Computed values

OH-covered monoclinic HfO$_2$($\bar{1}$11) (2.3 terminal OH nm⁻², 2.3 bridging OH nm⁻²), band of the bend of OH bonded to two Hf (the 2nd highest in wavenumber of 5 such; one mode per cell) at the reacting site after the step O-HfCl3* + H2O → O-HfCl2(OH)* + HCl (earlier: HfCl4 binds at O-H and loses Cl as HCl), cell covering 1.3 square nanometres
functional: r2SCAN+rVV10
remark: not checked against measurements; the product may have lower forms
IR intensity per cell with the field normal to the surface: 75 km/mol

H-passivated Ge(100)-2×1 surface made up of H–Ge–Ge–H dimers, band of the umbrella of CH3 bonded to N (6 modes per cell) at the reacting site after the step Ge-H* + Hf(NMe2)4 → Ge-Hf(NMe2)3* + HNMe2, cell covering 1.3 square nanometres
functional: GGA-PBEsol
remark: not checked against measurements; the product may have lower forms
IR intensity per cell with the field normal to the surface: 9.4 km/mol

AlN(10-10), with one NH2 on each top Al and one H on each top N, band of the bend of NH bonded to Al and Hf (mixed with the rock of NH2 bonded to Al; the lower in wavenumber of 2 such; one mode per cell) at the reacting site after the step N-H* + Hf(NMe2)4 → N-Hf(NMe2)3* + HNMe2, 0.9 nm² cell
functional: r2SCAN+rVV10
remark: not checked against measurements; noisy force constants; the product may have lower forms
IR intensity per cell with the field normal to the surface: 4.5 km/mol

β-Si$_3$N$_4$(0001) (NH$_2$: 6.0 nm⁻², NH: 6.0 nm⁻²), band of the twist of NH2 bonded to two Si (mixed with the Mo-N stretch of N bonded to Mo and Si; one mode per cell) at the reacting site after the step N-H* + MoCl5 → N-MoCl4* + HCl, cell covering 1.5 square nanometres
functional: GGA-PBEsol
remark: not checked against measurements; the product may have lower forms
IR intensity per cell with the field normal to the surface: 75 km/mol

pristine Si(100) in the p(2×2) asymmetric-dimer structure, band of the Si-N stretch of N bonded to two C, Hf and Si (mixed with the skeletal bend at N bonded to two C, Hf and Si; one mode per cell) at the reacting site after the step Hf(NEtMe)4 → Hf(NEtMe)3* + NEtMe*, cell covering 1.2 square nanometres
functional: GGA-PBEsol
remark: not checked against measurements; the product may have lower forms
IR intensity per cell with the field normal to the surface: 5.0 km/mol

dried amorphous SiO$_2$ with strained, exposed Si sites and 1.4 free OH/nm², band of the symmetric Hf-Cl stretch of Cl bonded to Hf (one mode per cell) at the reacting site after the step O-H* + HfCl4 → O-HfCl3* + HCl, cell covering 1.5 square nanometres
functional: GGA-PBEsol
remark: not checked against measurements; one small patch, and a learned potential made the glass; the product may have lower forms
IR intensity per cell with the field normal to the surface: 2.1 km/mol

hydroxyl-terminated α-Al$_2$O$_3$(0001) (15.3 μ-OH/nm²), band of the symmetric C-H stretch of CH3 bonded to Si (3 modes per cell) at the reacting site after the step O-H* + SiMe3Cl → O-SiMe3* + HCl, cell covering 1.4 square nanometres
functional: GGA-PBEsol
remark: not checked against measurements; the product may have lower forms
IR intensity per cell with the field normal to the surface: 8.2 km/mol

clean (0001) surface of ruthenium, band of the rock of CH3 bonded to N (mixed with the antisymmetric N-C stretch of CH3 bonded to N; the 3rd highest in wavenumber of 4 such; 2 modes per cell) at the reacting site after the step Hf(NMe2)4 → Hf(NMe2)3* + NMe2*, cell covering 1.0 square nanometres
functional: GGA-PBEsol
remark: not checked against measurements; the product may have lower forms
IR intensity per cell with the field normal to the surface: 0.0 km/mol